First-principles data

Compound & Case & Functional & Remark & Smallest distance between an nickel atom and any copper atom [Å] & Bader charge qB of the Ni impurity [e] & Extra boundary-normal displacement of the grains compared with the clean boundary (positive = expansion) [Å] \\
\hline
nickel at the Σ7 (111) twist grain boundary in fcc Cu & occupying Cu lattice sites, 2.58 solutes per nm² & r2SCAN & the solute's site lies off the boundary plane; the solute changed the boundary's structure & 2.47 & -0.08 & -0.02 \\